* La$_3$YSc$_3$Se$_8$ (space group R$\bar{3}$m, no. 166): r2SCAN+rVV10 number of electrons in occupied 5d states per La atom 2.1, number of electrons in occupied 4f states per La atom 0.2, barycentre of the filled part of the La 4f band referenced to the Fermi energy -2.52 eV, number of electrons in occupied 4d states per Y atom 1.9, number of electrons in occupied 3d states per Sc atom 1.8, barycentre of the filled part of the Sc 3d band referenced to the Fermi energy -3.33 eV
* Sc$_4$ZnGa$_3$ (space group Pmm2, no. 25): r²SCAN zz component of the Zn electric-field-gradient tensor in its principal axis system 4.26 ×10²¹ V/m², zinc electric field gradient (EFG) asymmetry parameter 0.36, magnitude of the Zn quadrupole coupling constant 12.6 MHz, highest-frequency Zn NQR line 3.68 MHz
* SrYb(OH)$_2$Br$_2$ (space group P3m1, no. 156): r²SCAN electron DOS mass m$_{de}$ 0.40 m₀, conduction-band effective DOS at 300 K 6.4e+18 per cm³, energy separation to the next conduction band 1.07 eV, energy spacing of the two uppermost valence bands 0.00 eV
* Ca5Mg6 (space group C2/m): r²SCAN volume per atom 30.6 Å³/atom
* ScZr3Mn8 (space group Cm): r²SCAN d ln M/d ln V 1.26, bulk modulus under hydrostatic loading 73.5 GPa
* ZrNiCuAl (space group P6$_3$mc, no. 186): r²SCAN magnitude of the Ni quadrupole coupling constant 2.83 MHz, highest-frequency Ni NQR line 1.42 MHz, zz component of the Cu electric-field-gradient tensor in its principal axis system -0.45 ×10²¹ V/m², copper electric field gradient (EFG) asymmetry parameter 0.00, magnitude of the Cu quadrupole coupling constant 2.41 MHz, highest-frequency Cu NQR line 1.20 MHz
* Li$_3$Au$_5$ (space group Cmmm, no. 65): r²SCAN mean imaginary dielectric constant ε₂ due to interband transitions at wavelengths of 800 to 2500 nm 49
* Sr$_2$Rh$_4$GaAs$_3$ (space group P$\bar{4}$m2, no. 115): r²SCAN hyperbolic bandwidth 0.00 eV, mean imaginary dielectric constant ε₂ due to interband transitions at wavelengths of 800 to 2500 nm 38